First-principles data

When an In atom (bonded to 6 O; 3.54 Å from the defect) at an O vacancy (charge +2; the missing O was bonded to 2 In and 1 Ga; nearest metals Ga at 2.1 Å, In at 2.4 Å, In at 2.4 Å, In at 3.5 Å and Ga at 3.7 Å) in amorphous multicomponent oxide with In, Ga and Zn cations in a mole ratio of 3:2:1 is calculated with LAK on r²SCAN geometries (remark: such values missed their lab check, which had only other elements; a learned potential made the glass), the quadrupole coupling C_Q of ¹¹⁵In is -220 MHz. When an In atom (bonded to 6 O at 2.13 to 2.24 Å) in indium gallium oxide (amorphous, 2 In per 1 Ga) (defect-free, quenched sample 5) is calculated with r²SCAN with semicore states (remark: such values missed their lab check, which had only other elements; a learned potential made the glass), the quadrupole coupling C_Q of ¹¹⁵In is -164 MHz. When an In atom (bonded to 5 O; 3.57 Å from the defect) at interstitial H (charge -1; as a hydroxyl; nearest metals Zn at 2.4 Å, Zn at 2.5 Å, In at 2.7 Å, In at 2.8 Å and In at 3.0 Å) in indium zinc oxide (amorphous, 2 In per 1 Zn) is calculated with r2SCAN meta-GGA (remark: such values missed their lab check, which had only other elements; a learned potential made the glass; metals trap two of the electrons, and in HSE06 such forms are almost never as stable as charge +1; includes a lasting rearrangement of the glass), the quadrupole coupling C_Q of ¹¹⁵In is 313 MHz and the field-gradient asymmetry η is 0.54. When an In atom (bonded to 5 O at 2.05 to 2.26 Å) in indium gallium oxide (amorphous, 3 In per 1 Ga) (defect-free, quenched sample 8) is calculated with LAK on r²SCAN geometries (remark: such values missed their lab check, which had only other elements; a learned potential made the glass), the quadrupole coupling C_Q of ¹¹⁵In is -115 MHz. When an In atom (bonded to 5 O at 2.09 to 2.16 Å) (the higher in coupling of 2 such) in indium zinc oxide (amorphous, 5 In per 1 Zn) (defect-free, quenched sample 4) is calculated with r²SCAN with semicore states (remark: such values missed their lab check, which had only other elements; a learned potential made the glass), the quadrupole coupling C_Q of ¹¹⁵In is 244 MHz. When an In atom (with a share of the trapped electrons; neighbours O at 2.18, 2.21, 2.21, 2.25 and 2.36 Å; nearest metal In at 2.89 Å; 3.93 Å from the defect) at interstitial H (charge -1; as a hydroxyl; nearest metals In at 2.6 Å, In at 2.7 Å, In at 2.8 Å, Zn at 3.2 Å and In at 3.2 Å) in amorphous In-Ga-Zn oxide (In:Ga:Zn = 4:1:1) is calculated with HSE06 on r²SCAN geometries (remark: such values missed their lab check, which had only other elements; a learned potential made the glass; it may ionize in a larger cell; metals trap two of the electrons, and in HSE06 such forms are almost never as stable as charge +1), the quadrupole coupling C_Q of ¹¹⁵In is 217 MHz and the field-gradient asymmetry η is 0.30. When an In atom (with a share of the trapped electrons; neighbours O at 2.09, 2.13, 2.15, 2.59 and 2.64 Å; nearest metal Ga at 2.57 Å; 3.07 Å from the defect) at an O vacancy holding one H (charge -1; as H on metal; the missing O was bonded to 1 In and 3 Ga; nearest metals Ga at 1.4 Å, Ga at 2.0 Å, Ga at 2.3 Å, In at 3.1 Å and Ga at 3.3 Å) in amorphous In-Ga oxide (In:Ga = 1:2) is calculated with HSE06 on r²SCAN geometries (remark: such values missed their lab check, which had only other elements; a learned potential made the glass; metals trap two of the electrons, and in HSE06 such forms are almost never as stable as charge +1), the quadrupole coupling C_Q of ¹¹⁵In is 399 MHz and the field-gradient asymmetry η is 0.56.